Calculated properties

Crystal & Case & Theory & Remark & Result \\
\hline
a-In-Zn-O (cation ratio In:Zn = 2:1) & O atom (bonded to 3 In and 1 Zn; 3.95 Å from the defect) at an O vacancy holding two H (charge +2; as one H on metal and a hydroxyl; the missing O was bonded to 4 In; nearest metals In at 2.1 Å, In at 2.3 Å, In at 2.3 Å, In at 2.7 Å and Zn at 3.7 Å) & LAK on r²SCAN geometries & such values missed their lab check; a learned potential made the glass & ¹⁷O quadrupole coupling constant (C_Q) 2.97 MHz \\
amorphous Ga-Zn oxide (Ga:Zn = 1:5) & O atom (bonded to 4 Zn at 1.86 to 2.16 Å), defect-free, quenched sample 5 & LAK on r²SCAN geometries & such values missed their lab check; a learned potential made the glass & ¹⁷O quadrupole coupling constant (C_Q) 3.01 MHz \\
a-In-Ga-O (cation ratio In:Ga = 1:2) & O atom (bonded to 1 In and 2 Ga at 1.83 to 2.36 Å), melt-quench model no. 3, without defects & r²SCAN with semicore states & such values missed their lab check; a learned potential made the glass & ¹⁷O quadrupole coupling constant (C_Q) 5.21 MHz \\
a-In-Zn-O (cation ratio In:Zn = 1:3) & O atom (bonded to 3 In and 1 Zn; 3.97 Å from the defect) at an O vacancy holding one H (charge -1; as H on metal; the missing O was bonded to 2 In and 1 Zn; nearest metals Zn at 1.9 Å, In at 2.1 Å, In at 2.2 Å, Zn at 2.6 Å and Zn at 2.9 Å) & r2SCAN & such values missed their lab check; a learned potential made the glass; it may ionize in a larger cell; metals trap two of the electrons, and in HSE06 such forms are almost never as stable as charge +1 & ¹⁷O quadrupole coupling constant (C_Q) -1.62 MHz; EFG asymmetry parameter η 0.46 \\
a-In-Ga-O (cation ratio In:Ga = 2:1) & O atom (bonded to 3 In and 1 Ga; 2.47 Å from the defect) at an O vacancy holding one H (charge +1; as H on metal; the missing O was bonded to 2 In and 1 Ga; nearest metals Ga at 2.0 Å, In at 2.1 Å, In at 2.2 Å, In at 3.4 Å and In at 3.6 Å) & HSE06 on r²SCAN geometries & such values missed their lab check; a learned potential made the glass; includes a lasting rearrangement of the glass & ¹⁷O quadrupole coupling constant (C_Q) -1.92 MHz \\
a-In-Ga-O (cation ratio In:Ga = 1:5) & O atom (bonded to 1 In and 2 Ga; 2.39 Å from the defect) at interstitial H (charge -1; as a hydroxyl; nearest metals Ga at 2.6 Å, Ga at 2.6 Å, Ga at 2.7 Å, Ga at 2.8 Å and Ga at 3.0 Å) & LAK on r²SCAN geometries & such values missed their lab check; a learned potential made the glass; metals trap two of the electrons, and in HSE06 such forms are almost never as stable as charge +1; includes a lasting rearrangement of the glass & ¹⁷O quadrupole coupling constant (C_Q) 5.55 MHz \\
amorphous In-Ga-Zn oxide (In:Ga:Zn = 2:1:3) & O atom (of a hydroxyl; neighbours Zn at 1.93 Å (which has 4 O), Zn at 2.08 Å (5 O), Zn at 2.14 Å (5 O); H at 0.976 Å; 0.98 Å from the defect) at interstitial H (charge -1; as a hydroxyl; nearest metals Zn at 2.3 Å, Zn at 2.4 Å, Zn at 2.5 Å, Zn at 2.6 Å and In at 2.8 Å) & HSE06 on r²SCAN geometries & such values missed their lab check; a learned potential made the glass; metals trap two of the electrons, and in HSE06 such forms are almost never as stable as charge +1; includes a lasting rearrangement of the glass & ¹⁷O quadrupole coupling constant (C_Q) -5.12 MHz; EFG asymmetry parameter η 0.39 \\
non-crystalline In–Ga–Zn oxide with [In]:[Ga]:[Zn] = 1:1:2 & O atom (bonded to 2 In and 1 Zn; 3.43 Å from the defect) at an O vacancy holding one H (charge -1; as H on metal; the missing O was bonded to 1 Ga and 2 Zn; nearest metals Zn at 1.6 Å, Ga at 1.7 Å, Zn at 2.1 Å, Zn at 3.2 Å and Ga at 3.3 Å) & HSE06 on r²SCAN geometries & such values missed their lab check; a learned potential made the glass; it may ionize in a larger cell; metals trap two of the electrons, and in HSE06 such forms are almost never as stable as charge +1 & ¹⁷O quadrupole coupling constant (C_Q) 5.55 MHz \\
non-crystalline In–Ga–Zn oxide with [In]:[Ga]:[Zn] = 1:4:1 & O atom (bonded to 1 In and 2 Ga; 2.62 Å from the defect) at interstitial H (charge +1; as a hydroxyl; nearest metals Ga at 2.5 Å, Ga at 2.5 Å, Ga at 2.8 Å, Ga at 2.8 Å and In at 3.0 Å) & r2SCAN & such values missed their lab check; a learned potential made the glass & ¹⁷O quadrupole coupling constant (C_Q) 5.36 MHz; EFG asymmetry parameter η 0.64 \\
amorphous InGaZnO₄ quenched at 270 K/ps & O atom (bonded to 2 Ga and 1 Zn; 3.71 Å from the defect) at an O vacancy with one H 2.1 Å away (charge -1; as H on metal; the missing O was bonded to 1 Ga and 3 Zn; the metals nearest to the vacant site are Ga at 1.7 Å, Zn at 1.8 Å, Zn at 2.0 Å, Zn at 2.6 Å and Zn at 2.7 Å) & HSE06 on r²SCAN geometries & such values missed their lab check; a learned potential made the glass; it may ionize in a larger cell; metals trap two of the electrons, and in HSE06 such forms are almost never as stable as charge +1; includes a lasting rearrangement of the glass & ¹⁷O quadrupole coupling constant (C_Q) 3.80 MHz \\
amorphous In-Zn oxide (In:Zn = 5:1) & O atom (bonded to 3 In; to 4 In without the defect; 3.15 Å from the defect) at an O vacancy holding one H (charge -1; as H on metal; the missing O was bonded to 3 In; nearest metals In at 1.7 Å, In at 1.9 Å, In at 2.3 Å, Zn at 3.0 Å and In at 3.8 Å) & HSE06 on r²SCAN geometries & such values missed their lab check; a learned potential made the glass; it may ionize in a larger cell; metals trap two of the electrons, and in HSE06 such forms are almost never as stable as charge +1 & ¹⁷O quadrupole coupling constant (C_Q) 4.33 MHz \\
a-Ga-Zn-O (cation ratio Ga:Zn = 2:1) & O atom (bonded to 2 Ga and 1 Zn at 1.84 to 1.96 Å) (the higher in coupling of 2 such), melt-quench model no. 8, without defects & LAK on r²SCAN geometries & such values missed their lab check; a learned potential made the glass & ¹⁷O quadrupole coupling constant (C_Q) 5.18 MHz \\
amorphous In-Ga-Zn oxide (In:Ga:Zn = 5:1:3) & O atom (bonded to 3 In and 1 Zn; 3.09 Å from the defect) at an O vacancy (charge 0; the missing O was bonded to 3 In and 1 Zn; nearest metals Zn at 1.7 Å, In at 2.0 Å, In at 2.2 Å, In at 2.8 Å and Zn at 3.0 Å) & r2SCAN & such values missed their lab check; a learned potential made the glass; it may ionize in a larger cell & ¹⁷O quadrupole coupling constant (C_Q) 2.27 MHz; EFG asymmetry parameter η 0.41 \\
a-Ga-Zn-O (cation ratio Ga:Zn = 1:2) & O atom (bonded to 1 Ga and 3 Zn; 3.11 Å from the defect) at an O vacancy (charge 0; the missing O was bonded to 4 Zn; nearest metals Zn at 1.5 Å, Zn at 1.6 Å, Zn at 1.9 Å, Zn at 2.2 Å and Zn at 3.1 Å) & LAK on r²SCAN geometries & such values missed their lab check; a learned potential made the glass & ¹⁷O quadrupole coupling constant (C_Q) 1.39 MHz \\
amorphous In2O3 & O atom (bonded to 4 In at 2.11 to 2.43 Å), defect-free, quenched sample 7 & r²SCAN with semicore states & such values missed their lab check; a learned potential made the glass & ¹⁷O quadrupole coupling constant (C_Q) -2.21 MHz \\
amorphous In-Ga oxide (In:Ga = 1:1) & O atom (bonded to 3 In and 1 Ga; 3.57 Å from the defect) at an O vacancy (charge 0; the missing O was bonded to 3 In and 1 Ga; nearest metals Ga at 1.6 Å, In at 2.1 Å, In at 2.6 Å, In at 2.6 Å and Ga at 3.6 Å) & r2SCAN & such values missed their lab check; a learned potential made the glass & ¹⁷O quadrupole coupling constant (C_Q) -2.23 MHz; EFG asymmetry parameter η 0.70 \\